gas-phase reaction AlCp → Al + Cp by CCSD(T)//PBE0-D3(BJ) (remark: not checked against measurements) -> Δ_rH(298 K) 388.2 kJ/mol
gaseous IrO2, name: iridium dioxide by binary-encounter-Bethe (BEB) theory on Hartree-Fock orbitals with an ωB97M-V threshold (remark: not checked against measurements; its ionization threshold is unsure; Hartree-Fock's electronic state may differ from DFT's) -> σ_max (total electron-impact ionization) 7.00 Å², electron energy at which the ionization cross section peaks 94 eV
Ti adatom on bcc W(100), one per surface cell, lateral cell area of 161 Å² by PBEsol + Boltzmann transport (remark: the same calculation in r2SCAN missed its lab check; the bare face reconstructs in this cell) -> surface diffuseness 1 − p (0 = fully specular) 0.657, excess resistivity × film thickness per surface, thick-film limit 11.38 μΩ cm nm, diffuse surface scattering cross section per defect 28.6 Å², surface-defect resistivity increase times thickness, referred to the clean surface, per 1 nm⁻² of defects 4.94 μΩ cm nm
gaseous Ru(CO)3(N2)⁻, doublet, anion of: tricarbonyl(dinitrogen)ruthenium by ωB97X-D3(BJ) -> ZPVE 0.856 eV
Ni adatom on a freestanding 1T-phase SnS2 monolayer by r2SCAN+rVV10 (remark: not checked against measurements) -> E_f(q = 0), μ_Ni = μ(fcc Ni) 0.46 eV
monoclinic (P21/c) Hf0.5Zr0.5O2 with Al on 6.25% of the cation sites and compensating vacancies on 1.56% of the O sites, clamped to the polar phase's (001) plane at -2% biaxial strain, in its own lowest orientation, one quasi-random Hf15Zr15Al2O63 cell by PBEsol (remark: not checked against measurements) -> mean static dielectric constant at fixed strain 19.4, clamped out-of-plane static dielectric constant with the long axis normal to the film and the 2-fold axis in-plane 17.0, tr(ε_∞)/3 5.06, smallest principal component of the clamped static dielectric tensor 15.8, intermediate principal static κ at fixed strain 20.0, maximum principal value of the clamped static dielectric tensor (constant strain) 22.4
single interstitial Ru atom in a-Ga2O3, -1 charge state, Fermi level at the middle of the gap, averaged over supercells using the most stable site in each by r2SCAN (remark: not checked against measurements; a learned potential made the glass; charge or spin leaves the guest in some cells) -> incorporation energy with respect to bulk Ru 4.09 eV, E_sol (ref. free Ru atom) -2.18 eV
a-InZnO (In:Zn = 2:1), O atom (bonded to 4 In at 2.14 to 2.28 Å) (the 3rd highest in coupling of 3 such), defect-free, melt-quenched sample 1 by HSE06 on r2SCAN geometries (remark: such values missed their lab check; a learned potential made the glass) -> ¹⁷O quadrupolar coupling constant C_Q -2.04 MHz
bare Ru(0001), ordered monolayer of the amine C4H11N (R-NH2 → RNH2*, R = butyl), 5.29 molecules per nm², 1 per cell by rev-vdW-DF2 (remark: this kind of calculation missed its lab check; such changes were mostly too negative) -> overlayer-induced change in work function ΔW -3.18 eV
free pair of neutral palladium and barium atoms, lowest potential curve found, separated-atom asymptote set to zero by scalar-relativistic Hartree-Fock (remark: not checked against measurements) -> interatomic potential at 0.8 Å 710.5 eV, interatomic potential at 0.9 Å 450.6 eV, interatomic potential at 1 Å 281.5 eV, interatomic potential at 1.1 Å 175.6 eV, interatomic potential at 1.2 Å 110.3 eV, interatomic potential at 1.3 Å 69.92 eV
molybdenum (Im-3m), Nb_Mo by r2SCAN -> Bader charge on Nb 0.69 e, magnetic moment on the Nb atom 0.0 μB, V_rel 2.0 Å3, nearest Nb–Mo separation 2.75 Å
hydroxylated MgO(111), with 13.1 bridging OH per nm², band of the O-H stretch of OH bonded to three Mg (12 modes per cell), simulation cell of 0.9 nm² by r2SCAN+rVV10 -> average length of the bonds undergoing the stretching vibration 0.954 Å, axial component of the bond's Cartesian interatomic force constant 52.6 eV/Å²
HF + Ga(OH)2(SbH2)(H2O) → GaF(OH)2(H2O) + SbH3 (in water), undissociated solutes at 1 mol L⁻¹ in pure water, no explicit solvent molecules by ωB97M-V/SMD//B3LYP-D4 (remark: checked against only a few measurements; the continuum hydrates HF too weakly) -> Gibbs free energy change for the reaction at 25 °C -41.0 kJ/mol, Δ_rE (electronic) -28.6 kJ/mol
the aqueous cleavage of the Si-N bond of Si(NH2)3-NH2 (a cluster model of silicon nitride) by water (helped by H2PO4⁻), 3 further explicit waters, etchant at 1 mol/L, associative path by LC-ωPBE-D3(BJ)/SMD//B3LYP-D4 (remark: this method missed its lab check; ωB97M-V's Si-N barriers are far below those from measured etch rates) -> Gibbs energy of activation at 25 °C taken as the largest increase from the reactants or any preceding minimum on or off the reaction path 75.4 kJ/mol, log10 of the pseudo-first-order Eyring rate constant per bond in s⁻¹ at 25 °C and 1 mol/L etchant -0.4
gaseous RuF2(OH)⁺, triplet, cation of: difluoro(hydroxo)ruthenium by B2GP-PLYP-D3(BJ)//ωB97X-D3(BJ) -> E_elec(S = 2) − E_elec(S = 1) 0.18 eV
B–O bond cleavage in B(OH)F-OSi(OH)3 (a borosilicate glass cluster model) by HF in aqueous solution, explicit solvation by 3 further H2O, 1 mol dm⁻³ etchant, associative mechanism as an alternative to the lowest route found by r2SCAN-D4/SMD//B3LYP-D4 (remark: this method missed its lab check) -> ΔG‡ at 25 °C (maximum rise in G from the reactants or any prior minimum) 52.1 kJ/mol
gas-phase dissociative electron attachment e⁻ + Hf(vinyl)Cl3 → HfCl3 + C2H3⁻ by ωB97M-V//ωB97X-D3(BJ) (remark: not checked against measurements) -> thermodynamic threshold (T = 0 K) 3.05 eV
ScAl7N8 (Cm), interstitial Mo, an ordered alloy by G₀W₀@r2SCAN + r2SCAN relaxation energies (remark: a lower state may be missing; less sure for a partly filled d or f shell; the host's gap may be too narrow; not converged with the cell's size; not checked against measurements) -> ε(+1/0) − E_v 4.24 eV
amorphous Al2O3 with 7.2 OH per nm², reaction MoCl5 → MoCl4* + Cl* at a full inhibitor layer of butylphosphonic acid (bound by BuPO3H2 + OH* → PC4H10O3* + H2O; 5.4 per nm²), 1.11 nm² cell, gas at 10 Pa by transition-state theory on HSE06-D3(BJ)//r2SCAN+rVV10 (remark: not checked against measurements; from a constrained structure, not a true saddle; one patch of a glass that a learned potential made; the final products' energy is unknown; the reference layer relaxed to a lower form; the slab has a lower form; with estimated vibrations) -> log10(net TOF / s⁻¹) at 250 °C, without competing reactions -92.6, log10(net TOF / s⁻¹) at 400 °C, without competing reactions -72.5, log10(net TOF / s⁻¹) at 550 °C, without competing reactions -59.7
gaseous Al(NEt2)3, name: tris(diethylamido)aluminium by binary-encounter-Bethe (BEB) theory on Hartree-Fock orbitals with an ωB97M-V threshold (remark: not checked against measurements) -> total ionisation cross section σ_ion for 50 eV electrons 38.6 Å², total ionisation cross section σ_ion for 70 eV electrons 41.1 Å², total ionisation cross section σ_ion for 100 eV electrons 40.2 Å², total ionisation cross section σ_ion for 200 eV electrons 31.9 Å², total ionisation cross section σ_ion for 500 eV electrons 18.7 Å², total ionisation cross section σ_ion for 1000 eV electrons 11.3 Å²
monoclinic hafnia, Pb_Hf, M_tot = 0 μ_B at q = 0, M_tot = 1 μ_B at q = -1 by HISS (remark: one charge is never the lowest (negative U)) -> ΔQ (0/-1) 1.83 amu^½ Å, largest atom displacement on changing charge state, 0/-1 0.16 Å
dissociation of adsorbed cyclo[C(CH2CH3)CH2CH2CH2CH] into cyclo[C(CH2CH3)CH2CH2CHCH]* and H* on Co(0001) by RPBE//rev-vdW-DF2 (remark: the reactant is unbound in this method, so this means little) -> E_a from the adsorbed reactant 0.40 eV
wurtzite cadmium sulphide (P6_3mc), Al_i by DD-RSH-CAM (remark: a lower state may be missing; the guest may have taken a host atom's site; a charge may not be stable; this method missed its lab check on levels) -> ZPL energy for hole capture by the +2 charge state 2.07 eV, lattice reorganization energy λ (h⁺ capture, initial q = +2) 0.53 eV, avg. phonon energy (h⁺ capture at q = +2) 31 meV, lower limit of the Huang-Rhys parameter for hole capture at q = +2 17.0, classical NMP hole-capture barrier (initial charge state +2) 1.11 eV, free-to-bound emission peak (radiative hole capture, initial q = +2) 1.53 eV
TiAl3 (I4/mmm), F trapped at a vacancy of Al, the lowest of the inequivalent Al sites, F next to 2 Ti and 2 Al by r2SCAN -> Bader charge on F -0.84 e, fluorine atomic volume V from Bader partitioning 11.2 Å3
amorphous InGaZnO4 of low density (4.75 g/cm³), In atom (bonded to 5 O; 3.75 Å from the defect) at an O vacancy (charge 0; the missing O was bonded to 3 In and 1 Ga; nearest metals In at 1.6 Å, In at 2.2 Å, In at 2.5 Å, Ga at 2.6 Å and Zn at 3.4 Å) by r2SCAN (remark: not checked against measurements; a learned potential made the glass; with the core hole its sign may differ) -> In 1s BE shift (initial state only) vs. mean In BE of the defect-free film -0.18 eV, initial-state contribution to the In 1s binding energy shift, referenced to the same atom with no defect present -0.19 eV
O vacancy with 2 La occupying the place of 2 neighboring Hf in the interfacial region of amorphous HfO2 on amorphous In2O3, 1.0 Å deep in a-HfO2, measured from interface 1 by HISS (remark: one site in one model; a lower structure may be missing; a hybrid's energy for a metal is a doubtful reference; not checked against measurements) -> passivation reaction energy (negative if exothermic) exchanging atoms with double hcp La and hcp Hf (Fermi level at mid-gap of amorphous In2O3) 5.72 eV
polar Pca2₁ Hf0.5Zr0.5O2 containing Cd on 3.12% of cation sites together with compensating O-site vacancies on 1.56% of O sites, σ = 0, Zr16Hf15CdO63 SQS (one configuration), homogeneous P reversal through Pbcm, O anions traversing the metal planes by LDA (remark: the same calculation in r2SCAN+rVV10 missed its lab check; real films switch at far lower fields) -> forward-switching intrinsic E_c, from the steepest gradient of the energy–polarization path 16.7 MV/cm, intrinsic coercive field from the maximum slope of the switching path, backward 16.7 MV/cm
Hf(NMe2)4 adsorbed on β-Si3N4(0001) with 6.0 F and 6.0 NH per nm², molecularly adsorbed at 0.67 per nm² by RPBE-D3//r2SCAN+rVV10 (remark: not checked against measurements) -> binding energy to the surface (negative if bound) -0.62 eV
Mo(C6H6)2/a-Si2N2O (surface groups per nm²: 1.7 NH2, 3.4 OH, 3.4 NH), molecularly adsorbed at 0.85 per nm² by RPBE-D3//r2SCAN+rVV10 (remark: not checked against measurements; one small patch, and a learned potential made the glass; the surface is metastable, as it has a lower form) -> binding energy to the surface (negative if bound) -0.77 eV
alpha-quartz SiO2 (P3221), Sn on Si's site next to interstitial H, charge 0, spin 1/2, about C1 symmetry, nucleus: O with 1 Si at 1.61 Å and 1 Sn at 1.95 Å, 1.95 Å from the atom with the most spin by DD-PBE0 on HSE06 geometries -> isotropic hyperfine interaction with the oxygen-17 nucleus -64.9 MHz, axial component of the ¹⁷O hyperfine tensor, (A∥ − A_iso)/2 -20.4 MHz, C_Q(¹⁷O) -4.55 MHz, site spin magnetisation (Voronoi-cell integration) 0.115 electrons
the 180° domain wall on (11-20) in wurtzite Al0.667Sc0.167Y0.167N, the armchair inversion boundary, one random arrangement of 240 sites by r2SCAN+rVV10 -> single-domain lattice constant a 3.310 Å, single-domain lattice constant c 5.057 Å
gas-phase reaction GeCp2 + H2O → GeCp(OH) + CpH by transition-state theory on ωB97M(2)//PBE0-D3(BJ) (remark: not checked against measurements; the barrier from the reactants' complex may be much higher) -> log10(k′/s⁻¹), with k′ the pseudo-first-order rate constant at 100 Pa co-reactant and 200 °C -4.7, log10(k′/s⁻¹), with k′ the pseudo-first-order rate constant at 100 Pa co-reactant and 300 °C -3.5, log10(k′/s⁻¹), with k′ the pseudo-first-order rate constant at 100 Pa co-reactant and 400 °C -2.7